| Crystal | Symmetry | Case | Functional | Result |
|---|---|---|---|---|
| Li6PdI8 | Fm-3m | - | r²SCAN | magnetic moment 0.00 μB/atom |
| NaEuPO4 | I-4 | - | r²SCAN | formation energy -2.70 eV/atom |
| Bi₂SSe₂ | Pnma | - | r2SCAN+rVV10 | volume 27.5 Å³/atom |
| CsBe3SeI5 | C2 | - | HSE | calculated least direct gap 4.41 eV |
| AsLu₂O₈Ta | I4̄ | gap: HSE06, wavelength: 589, thickness: 500 | r2SCAN with independent particles and HSE06's gap | spread of the onset of absorption between polarisations 0.15 eV; absorption coefficient at 589 nm 0.00 per μm; electronic permittivity by independent particles 3.95; Abbe number 48.7 |
| calcium zirconium borate | R3̄ | - | GGA-PBE | magnetic moment 0.00 μB/atom |
| LuHfTaO6 | Imm2 | - | HSE | calculated band gap 4.11 eV |
| C₃ReTh₂ | Immm | - | r²SCAN | formation energy -0.28 eV/atom |
| BaCuSbSe3 | Cmcm | - | HSE | calculated least direct gap 1.20 eV |
| CsO₆Pb₂Rh | P3̄1m | - | r2SCAN+rVV10 | density 6.24 g/cm³; cohesive energy 4.21 eV/atom |
| AgIF6 | Fm-3m | - | HSE | calculated least direct gap 4.43 eV; density 3.25 g/cm³ |
| BaCCdF₂O₃ | P6₃/mmc | - | r²SCAN | volume 13.3 Å³/atom |
| CrNaO₄Ti | Pmma | - | r²SCAN | calculated band gap 1.96 eV |
| CrOs₃Ta₂V₂ | Pm | - | r²SCAN | volume 14.7 Å³/atom |
| N₂NbPa | R3̄m | - | r²SCAN | magnetic moment 0.00 μB/atom |
| NaO₄SrTa | P4/nmm | - | HSE | calculated least direct gap 3.88 eV; density 6.02 g/cm³; energy above competing phases 43 meV/atom |